monoclinic ZrO2 (P21/c), Cl on O's site next to Ga on Zr's site, charge -1, spin 1/2, on the O site with 3 Zr at a mean 2.09 Å, about C1 symmetry, nucleus: Zr with 6 O at 2.12 to 2.29 Å and 1 Cl at 2.51 Å, with the most spin
functional: r²SCAN on HSE06 geometries
remark: hardly checked against measurements for such a metal; this charge is never the stable one; the orbital term is left out, and may be large; the isotropic part lacks core polarization; in a test radical the isotropic part was over 25% off the all-electron value
b(⁹¹Zr) (axial hf coupling, A∥ = a + 2b): -8.89 MHz

HfZrO₄ (Pc, #7), Sr_Hf–F_O pair, polar orthorhombic phase, Hf and Zr in alternate (001) planes, charge 0, spin 1/2, on the O site with 2 Hf and 1 Zr at a mean 2.11 Å, about C1 symmetry, nucleus: Zr with 7 O at 2.06 to 2.21 Å, 3.18 Å from the atom with the most spin
functional: hybrid DFT (HSE06)
remark: this charge is never the stable one; the defect's images may have set the spin's place; the isotropic part lacks core polarization
b(⁹¹Zr) (axial hf coupling, A∥ = a + 2b): 0.36 MHz